HfTi3O8 (No. 12) was studied in DFT (PBE) (remark: doubtful), where its electron effective mass equals 0.90 m0.

AlB4N5 (No. 160) (biaxially strained by +2% in the (10-10) plane) was studied in DFT (PBE), where its electron effective mass equals 0.53 m0.

InAlPAs (No. 25) (under +1.5% shear between [100] and [001]) was studied in DFT (PBEsol) (remark: doubtful), where its electron effective mass equals 0.10 m0.

Within DFT (PBE), pyrochlore AgTaO3 (Fd-3m) (+2.4% biaxial strain in the (110) plane) is found to have an electron effective mass of 0.41 m0.

Within optB88-vdW, CrO3 (Ama2) (+3% uniaxial strain along [100]) (remark: doubtful) is found to have an electron effective mass of 4.59 m0.

Within vdW-DF, Sr3V2O8 (No. 166) is found to have an electron effective mass of 2.30 m0.

Hf2Sn2SeS7 (No. 1) (+1.5% (001) biaxial strain, out-of-plane dimension fixed) was studied in DFT (PBEsol) (remark: doubtful: the gap is so narrow that the bands may be inverted), where its electron effective mass equals 0.48 m0.

HgCl (No. 139) (+2% (100) biaxial strain, out-of-plane dimension fixed) was studied in rev-vdW-DF2, where its electron effective mass equals 0.75 m0.

Within DFT (PBE), LuAl3O6 (No. 146) is found to have an electron effective mass of 0.38 m0.

LaLuAl2O6 (No. 121) was studied in AM05, where its electron effective mass equals 0.73 m0.

Within vdW-DF, HfZr2TiSe8 (Amm2) is found to have an electron effective mass of 4.63 m0.

Within DFT (PBEsol), Pb2Se2VO8Cl (No. 4) (under an applied pressure of 6 GPa) is found to have an electron effective mass of 1.98 m0.

MoSeTe (P-3m1) (+2.4% biaxial strain in the (0001) plane) was studied in DFT (LDA) (remark: doubtful), where its electron effective mass equals 0.65 m0.

ZrGeO4 (No. 31) (biaxially strained by -1.5% in the (100) plane) was studied in MS2, where its electron effective mass equals 0.40 m0.

Within DFT (r2SCAN), YAgSTe (Pmm2) (-1% biaxial strain in the (001) plane) (remark: doubtful) is found to have an electron effective mass of 0.47 m0.

Within DFT (PBEsol), Cu2ZnZrSe4 (No. 121) is found to have an electron effective mass of 0.60 m0.